First-principles data

We ran HSE06 hybrid DFT on Pb2GeHgTe4 [Cmmm] (on the lattice of Pb2SnHgTe4) and found that its theoretical band gap Eg is 0.0 eV.